{"compound": "uncovered (0001) face of ruthenium", "system": "surface Ru atom (bonded to H and 9 Ru, and to Si of the adsorbate; 0.1 Å above the adsorbate-free surface's top heavy atom) beside reacted SiH2 (split into SiH (on Ru) and H (on Ru)), coverage 0.99 per nm²", "method": "PBEsol ΔSCF on r2SCAN+rVV10 geometries", "remark": "its lab check passed, but had no case like this; other products may be lower", "Ru 3d5/2 XPS peak position on a Fermi-referenced binding-energy scale calibrated with one measured line [eV]": 279.65, "binding energy offset of the ruthenium 3d5/2 photoemission peak from the substrate's own peak [eV]": -0.35}
{"compound": "bare RuAl(110)", "system": "surface Ru atom (bonded to 6 Al and 4 Ru, and to 2 C and Co of the adsorbate; 0.3 Å above the adsorbate-free surface's top heavy atom; one of 2 alike) beside intact adsorbed CoCp2, coverage 1.00 per nm²", "method": "PBEsol ΔSCF on r2SCAN+rVV10 geometries", "remark": "its lab check passed, but had no case like this; partly dissociated, with a bond stretched by over 18%; its calibration, in a metal, may not carry over; at best metastable, as a reacted form is lower", "Ru 3d5/2 XPS peak position on a Fermi-referenced binding-energy scale calibrated with one measured line [eV]": 279.12}
{"compound": "HfO₂(1̄11) (monoclinic, hydroxylated, 2.3 terminal OH nm⁻² + 2.3 bridging OH nm⁻²)", "system": "Ru atom (in C7H9Ru; bonded to 5 C, and to 3 O and Hf of the surface) of the adsorbed product of the step O-H* + Ru(EtCp)(dmpd) → O-Ru(EtCp)* + Hdmpd (dmpd = 2,4-dimethylpentadienyl), coverage 0.76 per nm²", "method": "HSE06 ΔSCF on r2SCAN+rVV10 geometries", "remark": "its lab check passed, but had no case like this; its calibration, in a metal, may not carry over; the product may have lower forms; less sure for a transition metal in a compound", "Ru 3d5/2 BE (vs. E_vac of the adsorbate-free surface, one-point calibration to experiment) [eV]": 285.92}
{"compound": "gaseous tricarbonyl(2,3-dimethylbutadiene)ruthenium (Ru(dmbd)(CO)3)", "system": "Ru atom (bonded to 7 C), isolated molecule", "method": "HSE06 ΔSCF on r2SCAN+rVV10 geometries", "remark": "its lab check passed, but lacked some of these elements; its calibration, in a metal, may not carry over; less sure for a transition metal in a compound", "Ru 3d5/2 binding energy (referenced to the vacuum level, calibrated to one measured line) [eV]": 287.26}